Simulation summary

aqueous cleavage of the Ti-N bond of Ti(NH2)3-NHTi(NH2)3 (a cluster model of a nitrogen-rich nitride of Ti) by HO2⁻ (keeping its O-O bond), 3 extra explicit H2O, [etchant] = 1 M, incoming ligand coordinates to the metal first
functional: PBE0-D3(BJ)/SMD//B3LYP-D4
remark: this method missed its lab check; includes the metal's uptake of water; the metal may hold too few waters; forms with a further bridge, which can be much lower, were left out
free energy of the fourth intermediate referenced to the isolated reactants, bond still whole with a new group other than water on the metal, T = 25 °C: -387.1 kJ mol⁻¹
ΔG(TS4) vs. separated reactants (Ti–N cleavage, 25 °C): -350.1 kJ mol⁻¹
Gibbs free energy of the product complex relative to the separated reactants at 25 °C: -377.6 kJ mol⁻¹

2H-MoTe$_{2}$ (P63/mmc) substitutionally doped with bromine to 2.6×10²⁰ cm⁻³ (1% of the tellurium sites), bulk layered host, neutral dopants in periodic supercell geometry, lattice held at undoped r2SCAN+rVV10 values, site sym. m, w/o SOC
functional: r²SCAN on r²SCAN+rVV10 geometries
remark: not checked against measurements; another form is close in energy, and other methods may prefer it
ΔE$_{V}$ on doping (host-core aligned): -0.008 eV
retained spectral weight at the valence band maximum (VBM): 99 %
bromine character of the valence band edge: 0.1 %
difference in valence band edge energy between spin channels (minority minus majority): 0.014 eV
shift of the conduction band minimum on doping, referenced to the host atomic cores: -0.001 eV
unfolded spectral weight of the conduction band minimum: 92 %

Cl-covered Si$_{0.5}$Ge$_{0.5}$(100) surface (2×1, 1 Cl on each dimer atom), etch step (*Ge)2SiCl2 + HCl(g) → (*Ge)SiCl3 + *GeH (HCl breaking the Si-Ge back bond; once the site has reacted with 1 HCl), central Si with r(Si–Cl) = 2.05, 2.07 Å and r(Si–Ge) = 2.40, 2.41 Å before reaction, scissile bond 2.41 Å, A$_{cell}$ = 1.22 nm²
functional: r²SCAN+rVV10
remark: includes the strain of a crowded layer; one random arrangement of the alloy; other bonds change too
change in zero-point energy from the adsorbed reactant to the transition state: -0.07 eV
vibrational zero-point correction to the saddle-point energy relative to the infinitely separated reactants: -0.05 eV

unsaturated Si bond (back bonds to two Si and one O) near SiO$_{2}$/Si(001), model 3, 0.7 Å into the Si from interface 2, total charge 0, reaction: Si-H + HF → Si-F + H2
functional: r²SCAN + harmonic transition-state theory
remark: one path at one site in one model; an end point may not be fully relaxed; the path dips below its end; the products have a lower arrangement; only H's modes are counted; no tunnelling; not checked against measurements
factor by which the reverse reaction is faster with hydrogen than with deuterium at 125 °C: 2.2
factor by which the reverse reaction is faster with hydrogen than with deuterium at 400 °C: 2.1